Calculated properties

AgRhS2 (R3m, No. 160) by SOGGA => reciprocal of the direction-averaged inverse hole effective mass 1.659 m_0, Hill-averaged shear modulus G_H 32.00 GPa, modulus of elasticity (Hill average) 87.65 GPa, total energy with respect to the R-3m structure 26.72 meV per atom, Poisson's ratio (Hill) 0.369
Li2LaAgI6 (P-3m1, No. 164) by DFT-HSE06 (remark: doubtful) => reciprocal of the direction-averaged inverse hole effective mass 1.780 m_0
Sn6As5P (Cm, No. 8) by r2SCAN+rVV10 (remark: doubtful: the gap is so narrow that the bands may be inverted) => reciprocal of the direction-averaged inverse hole effective mass 0.164 m_0
Pb2Sn2Te2SSe (Cm, No. 8) by GLLB-SC (remark: doubtful) => reciprocal of the direction-averaged inverse hole effective mass 0.151 m_0
Li2SOH2 (Pmn21, No. 31) by DFT-PBEsol => reciprocal of the direction-averaged inverse hole effective mass 0.845 m_0, Hill-averaged shear modulus G_H 11.68 GPa, modulus of elasticity (Hill average) 31.29 GPa, mixing enthalpy with respect to Ama2 LiOH and Ama2 LiSH 22.55 meV per atom, Poisson's ratio (Hill) 0.340, longitudinal sound velocity v_l (polycrystalline) 5.405 km/s
Ba2TlNbO6 (Fm-3m, No. 225) by SCAN+rVV10 (remark: doubtful) => reciprocal of the direction-averaged inverse hole effective mass 0.648 m_0
Na2AgAuF8 (Fmmm, No. 69) by DFT-PBEsol (remark: doubtful) => reciprocal of the direction-averaged inverse hole effective mass 2.695 m_0
Ga6PAs5 (P3m1, No. 156) by DFT-PBEsol => reciprocal of the direction-averaged inverse hole effective mass 0.109 m_0, Hill-averaged shear modulus G_H 44.27 GPa, modulus of elasticity (Hill average) 110.1 GPa, elastic constant C11 136.8 GPa, elastic constant C12 46.37 GPa
BeZnSn2As4 (I-4, No. 82) by DFT-PBEsol => reciprocal of the direction-averaged inverse hole effective mass 0.078 m_0
BaSr2H3O3Br3 (R3, No. 146) by DFT-PBEsol => reciprocal of the direction-averaged inverse hole effective mass 1.005 m_0, Hill-averaged shear modulus G_H 11.25 GPa, modulus of elasticity (Hill average) 30.38 GPa, frequency of the highest optical mode at Γ in the computed cell 3572 cm^-1, mixing enthalpy with respect to P3m1 SrHOBr and P3m1 BaHOBr -3.297 meV per atom, Poisson's ratio (Hill) 0.350
Ba4Zn3HgAs4 (P1, No. 1) by DFT-HSE06 (remark: doubtful) => reciprocal of the direction-averaged inverse hole effective mass 0.842 m_0
Ca2Ge2TeSe3 (Pm, No. 6) by rev-vdW-DF2 => reciprocal of the direction-averaged inverse hole effective mass 0.459 m_0, mixing enthalpy with respect to R-3m CaGeTe2 and R-3m CaGeSe2 16.61 meV per atom
YAuOSe (Cmme, No. 67) by DFT-PBEsol (remark: doubtful) => reciprocal of the direction-averaged inverse hole effective mass 0.265 m_0
MgZn3CdTe5 (P1, No. 1) by DFT (LDA) => reciprocal of the direction-averaged inverse hole effective mass 0.203 m_0
Cu2CaSnSSe3 (Cm, No. 8) by r2SCAN+rVV10 => reciprocal of the direction-averaged inverse hole effective mass 0.732 m_0
ZnAl2SnAs4 (I-42m) by vdW-DF3-opt1 => reciprocal of the direction-averaged inverse hole effective mass 0.131 m_0
TiRhAs (F-43m) by DFT (LDA) => reciprocal of the direction-averaged inverse hole effective mass 0.586 m_0
Ca2MgH6 (P-3m1, No. 164) by OFR2 => reciprocal of the direction-averaged inverse hole effective mass 0.414 m_0
CdGa2HfO6 (P-3m1, No. 164) by r2SCAN+D3(BJ) (remark: doubtful) => reciprocal of the direction-averaged inverse hole effective mass 2.031 m_0
MgSiAs2 (Pna21, No. 33) by DFT-r2SCAN => reciprocal of the direction-averaged inverse hole effective mass 0.340 m_0
SrMgSe2 (R3m, No. 160) by TASK => reciprocal of the direction-averaged inverse hole effective mass 0.512 m_0
InGaB2N4 (I-42m) by DFT-PBEsol => reciprocal of the direction-averaged inverse hole effective mass 0.467 m_0, Hill-averaged shear modulus G_H 139.9 GPa, modulus of elasticity (Hill average) 351.2 GPa, elastic constant C11 354.2 GPa, elastic constant C12 169.2 GPa
Mg3PCl3 (Pm-3m, No. 221) by TASK (remark: doubtful) => reciprocal of the direction-averaged inverse hole effective mass 0.760 m_0
Al5P2Sb2As (P1, No. 1) by rMGGAC => reciprocal of the direction-averaged inverse hole effective mass 0.419 m_0